DFT results

Calculations on 211 MAX phase AlZr<sub>2</sub>C with r²SCAN yield a shear modulus G of 98 GPa and a Young modulus of 236 GPa.
Calculations on a missing S atom (V<sub>S</sub>) in AcKS<sub>2</sub> (R-3m, No. 166) with the study of a defect in DD-RSH-CAM (with r2SCAN's lattice and size correction) yield a DD-RSH-CAM depth of the anion-vacancy donor level below the CBM of 0.93 eV and a min(E<sub>T</sub> − E<sub>V</sub>, E<sub>C</sub> − E<sub>T</sub>) for the deepest defect level in DD-RSH-CAM of 2.05 eV.
With r2SCAN+rVV10, we obtain for Dy<sub>2</sub>O<sub>2</sub>I (P-3m1, No. 164) (remark: 4f moments left out; the magnetic order is undecided) a largest site-resolved magnetic moment of 0.05 μB, a magnetization of 0.07 T and an unsigned degree of spin polarisation at E<sub>F</sub> of 37 %.
With HSE, we obtain for BiBaTlTeO<sub>6</sub> (F-43m, No. 216) a calculated bandgap of 2.47 eV.
Calculations on TcCrAcNaO<sub>6</sub> (Cm, No. 8) with HSE yield a largest site-resolved magnetic moment of 2.33 μB, a magnetization of 0.10 T and an energy of the lowest non-ferromagnetic order relative to the ferromagnetic state of -141 meV per magnetic atom.
Calculations on magnesium metavanadate (C2/c, No. 15) with r²SCAN yield a total magnetic moment per atom of 0.00 μB/atom.
With r²SCAN, we obtain for a (123)-oriented BeZn<sub>2</sub>Rb<sub>2</sub>Se<sub>4</sub> surface (Ibam, No. 72) a surface energy σ of 0.29 J/m².
With HSE, we obtain for HfHgCuNaO<sub>4</sub> (P-1, No. 2) a calculated smallest direct band-gap energy E<sub>g</sub>,dir of 3.07 eV, a mass density of 7.57 g/cm^3 and a formation energy ΔE<sub>cp</sub> relative to the most competing phases of 121 meV/atom.
Calculations on a (170)-oriented Al<sub>2</sub>FeY surface (Cmcm, No. 63) with r²SCAN yield a surface energy σ of 1.40 J/m².
With r2SCAN+rVV10, we obtain for Zr2O3Te (Pca21) a mass density of 6.34 g/cm^3, a formation energy ΔE<sub>cp</sub> relative to the most competing phases of 26 meV/atom and a cohesive energy of the solid of 6.92 eV per atom.
Calculations on Tm<sub>7</sub>P<sub>3</sub>S<sub>6</sub> (P-31m, No. 162) (against: TiO2) with G0W0 from r2SCAN (remark: 4f levels left out) yield a calculated E<sub>g</sub>^G₀W₀ of 1.46 eV.
With the study of doping limits (r2SCAN+rVV10, against HSE06's band edges), we obtain for Ti<sub>3</sub>HBr<sub>5</sub> (Cm, No. 8) a p-type Fermi-level pinning energy above the valence-band maximum of -0.32 eV and an n-type doping limit (E<sub>CBM</sub> − E<sub>F</sub>) of 0.60 eV.
Calculations on B<sub>9</sub>C<sub>2</sub>N<sub>9</sub> (Pm, No. 6) with r2SCAN+rVV10 yield a ΔH<sub>f</sub> of -1.25 eV per atom.
With r2SCAN+rVV10, we obtain for a (111)-oriented SnIn<sub>2</sub>Te surface (I-42d, No. 122) a surface energy σ of 0.56 J/m².
With r²SCAN, we obtain for a neutral missing O atom (V<sub>O</sub>) in Pt<sub>6</sub>La<sub>4</sub>O<sub>19</sub> (P-3m1, No. 164) a total magnetic moment difference (cell with one vacancy minus perfect cell) of -0.29 μB.
With r²SCAN, we obtain for Pt<sub>4</sub>HgTe<sub>3</sub> (Pm, No. 6) a shear modulus G of 13 GPa and a Young modulus of 37 GPa.
Calculations on ZnNi<sub>3</sub>ZrMgSb<sub>3</sub> (Cm, No. 8) (compare: mixture) with RPBE against the same mixture relaxed again yield an energy above the competing-phase mixture (RPBE) of 28 meV/atom.
With r²SCAN, we obtain for a (10-14)-oriented CuScSb surface (R3m, No. 160) a surface energy σ of 1.25 J/m².
Calculations on Bi<sub>16</sub>AgLu<sub>14</sub>LaO<sub>48</sub> (P1, No. 1) (non-spin-polarized) with r2SCANh yield a V/N of 15.5 Å3/atom.
Calculations on Ca<sub>20</sub>Si<sub>8</sub>O<sub>42</sub>C<sub>3</sub> (P1, No. 1) with r²SCAN yield a mass density of 2.97 g/cm^3, a formation energy ΔE<sub>cp</sub> relative to the most competing phases of 30 meV/atom and a cohesive energy of the solid of 6.14 eV per atom.
Calculations on KW7Si6N18 (C2/m) with r²SCAN (remark: the magnetic order is undecided) yield a total magnetic moment per atom of 0.03 μB/atom.
With HSE, we obtain for MgSr<sub>2</sub>Sb<sub>2</sub> (P4<sub>2</sub>/mcm, No. 132) a calculated smallest direct band-gap energy E<sub>g</sub>,dir of 0.83 eV.
With r2SCAN+rVV10, we obtain for BeCa<sub>2</sub>GeSiO<sub>7</sub> (P2<sub>1</sub>, No. 4) a V/N of 11.7 Å3/atom.
With HSE, we obtain for Be2Ge2AsP3 (C2) a ΔH<sub>f</sub> of -0.32 eV per atom.
With r²SCAN, we obtain for La2LuAlSi2O10 (P-1) an incompressibility of 132 GPa.
With r²SCAN, we obtain for LuNaCl<sub>4</sub> (Pbcn, No. 60) a mass density of 3.37 g/cm^3, a formation energy ΔE<sub>cp</sub> relative to the most competing phases of 6 meV/atom and a cohesive energy of the solid of 4.18 eV per atom.
With r²SCAN, we obtain for a (112)-oriented tetragonal barium molybdate surface a surface energy σ of 0.50 J/m².
Calculations on the (011) surface of PdPtSi2 (P21/m) (sites: 2) with the study of adsorption in the RPA (on RPBE's orbitals and structures) yield a RPA energy of atop CO relative to its most stable non-atop site of -0.23 eV.
Calculations on Ba7Cu8PdSi16O48 (P1) with HSE yield a ΔH<sub>f</sub> of -2.50 eV per atom.
With r2SCAN+rVV10, we obtain for HfSc<sub>2</sub>Ge<sub>7</sub>Te<sub>12</sub> (C2/m, No. 12) a shear modulus G of 28 GPa and a Young modulus of 68 GPa.
Calculations on Hf<sub>5</sub>Lu<sub>7</sub>K<sub>6</sub>CsO<sub>24</sub> (P-1, No. 2) with r²SCAN yield a total magnetic moment per atom of 0.00 μB/atom.
Calculations on BiScO4 (Cmmm) with r²SCAN yield a V/N of 12.9 Å3/atom.